First-principles data

ZrFe4Si2 (zirconium iron silicide) (P42/mnm, #136)
functional: DFT-r2SCAN
net magnetic moment: 1.30 μB/atom